First-principles data

cubic ZnPbRb2F6 [Fm-3m, No. 225] was studied in r2SCAN shifted to the HSE06 gap with spin–orbit coupling, where its onset of direct absorption at 10 per μm equals 5.51 eV, its direct absorption at 589 nm equals 0.00 per μm and its efficiency of an ideal solar cell 0.5 μm thick by direct absorption equals 0.0 %.
cubic Rb3TeF [Pm-3m, No. 221] was studied in r2SCAN+rVV10 shifted to the HSE06 gap, where its onset of direct absorption at 10 per μm equals 3.76 eV, its direct absorption at 589 nm equals 0.00 per μm and its efficiency of an ideal solar cell 0.5 μm thick by direct absorption equals 2.9 %.
Na6CdBr6Cl2 [Fm-3m] was studied in r2SCAN+rVV10 shifted to the HSE06 gap, where its onset of direct absorption at 10 per μm equals 5.58 eV, its direct absorption at 589 nm equals 0.00 per μm and its efficiency of an ideal solar cell 0.5 μm thick by direct absorption equals 0.0 %.
Within r2SCAN shifted to the HSE06 gap, Ra2PuSnO6 [Fm-3m] is found to have an onset of direct absorption at 10 per μm of 6.23 eV, a direct absorption at 589 nm of 0.00 per μm and an efficiency of an ideal solar cell 0.5 μm thick by direct absorption of 0.7 %.